B1 C2 Mo2 Sc2 (P1) was studied in HSE06, where its electronic density of states near the Fermi level (within about 0.4 eV) equals 0.350 states/eV per atom and its Sc₂Mo₂C₃–Sc₂Mo₂B₃ mixing energy (C2/m endmembers as reference) equals 24.5 meV/atom.